Computed values

formula & symmetry & method & remark & result \\
\hline
AuRb₂Cl & R3m & HSE06 & - & computed band gap 3.0 eV \\
NdSF & Cmme & N12 & doubtful: it includes the strain energy of another functional's geometry & formation energy -2.9 eV per atom \\